Computed values

- CoFMn₈Ni₆O₂₃ [P1, triclinic]: r2SCAN cell volume per atom 9.2 Å3/atom
- niobium diarsenide (NbAs₂) [C2/m, monoclinic]: r2SCAN formation energy -0.61 eV/atom
- FLi₂O₃P [Pnma, orthorhombic]: HSE06 formation energy -2.48 eV/atom
- FeO₄VZn [Imma, orthorhombic]: r²SCAN+U cell volume per atom 10.7 Å3/atom
- C₄N₈Ti₃ [P6₃/mmc, hexagonal]: r2SCAN (remark: the magnetic order is undecided) highest magnetic moment on any atom 0.78 μB, saturation magnetisation μ_0M_s 0.00 T, absolute spin polarisation at the Fermi level 0.00 %, energy change from FM to the most stable non-FM ordering -23 meV per magnetic atom
- Cu2VO5 [C2/c]: r2SCAN (remark: the magnetic order is undecided) highest magnetic moment on any atom 0.87 μB, saturation magnetisation μ_0M_s 0.25 T, absolute spin polarisation at the Fermi level 95 %, energy change from FM to the most stable non-FM ordering 1 meV per magnetic atom
- CMnNb₃ [Cm, monoclinic]: r2SCAN shear elastic modulus 61 GPa, Young's modulus E 161 GPa
- As₂CdRbTi [Cmme, orthorhombic], treated as non-magnetic: r2SCAN formation energy -0.65 eV/atom
- Cu₂Ga₅NO₂ [Cmm2, orthorhombic]: r2SCAN formation energy -0.69 eV/atom
- BeMgS₂ [P3m1, trigonal]: r²SCANh cell volume per atom 16.8 Å3/atom
- As₅GaSn₃ [P3m1, trigonal]: r²SCAN+rVV10 cell volume per atom 23.2 Å3/atom
- Co3Rh5 [P-6m2]: r2SCAN shear elastic modulus 119 GPa, Young's modulus E 307 GPa